Calculated properties

Zn$_{4}$BeSi$_{2}$O$_{8}$(O$_{2}$) (C222$_{1}$, No. 20) by r2SCAN → calculated density 4.15 g/cm^3, formation energy ΔE$_{cp}$ relative to the most competing phases 135 meV/atom, E$_{coh}$ 4.87 eV per atom